DFT results

When Ra(N$_3$)$_2$ (radium azide) (space group No. 12) is calculated with r²SCAN, the modulus of volume elasticity is 15 GPa, the shear modulus of elasticity is 12 GPa and the E-modulus is 29 GPa.